First-principles data

P-for-Mo substitution at the commensurate interface of tetragonal MoSi2(110) with two-layer graphene, 1 solute atom/0.71 nm², supercell matching 4:13 surface cells, rotation θ = 13.9°, ε(graphene) = 2.1%, 1.8% | r2SCAN+rVV10 (remark: not checked against measurements; an idealized interface, with no sites tried inside the graphene) | free-surface segregation energy from a substitutional site in bulk MoSi2 (negative if bound) (solute on the MoSi2 fracture surface) -4.51 eV